Calculated properties

Formula & Space group & Case & Theory & Specific surface energy [J m-2] \\
\hline
Al$_5$AgNi$_4$(110) & P4/mmm, No. 123 & 8.1 Å thick & DFT-r2SCAN & 1.59 \\